We ran r2SCAN on SnMg₆Ba₂Si₂ in No. 8 and found that its ⟨d_NN⟩ (Sn site, 5-fold coordination) is 2.923 Å.